Calculated properties

Q: What does r2SCAN give for CaScZn4 [Pmmm]?
A: The λ at the reflectance dip is 450 nm and the reflectance at the dip is 41 %.

Q: What does r2SCAN give for CuPd4Sb [C2/m, no. 12]?
A: The ε_2 at 0.5 eV excluding the intraband (Drude) term is 85, the ε_2 at 0.75 eV excluding the intraband (Drude) term is 46, the ε_2 at 1 eV excluding the intraband (Drude) term is 34, the ε_2 at 1.25 eV excluding the intraband (Drude) term is 27, the ε_2 at 1.5 eV excluding the intraband (Drude) term is 20 and the ε_2 at 2 eV excluding the intraband (Drude) term is 15.

Task: estimate the r2SCAN result for Au2AgCa [Cmcm, no. 63].
Answer: average partial charge on calcium by Bader partitioning 1.42 e, average partial charge on silver by Bader partitioning -0.01 e and average partial charge on gold by Bader partitioning -0.70 e

Q: What does r²SCAN+rVV10 give for Tl2ICl [R3m, no. 160]?
A: The mean atomic volume is 37 A^3/atom.